Simulation summary

formula	space group	functional	remark	result
InZr$_4$SiN$_2$	P$\bar{6}$m2, no. 187	DFT-PBEsol	without LO-TO splitting	highest zone-center phonon frequency 527 cm-1
Cd$_2$MgBa$_3$O$_6$	C2, no. 5	WC	-	volume 18 Å³/atom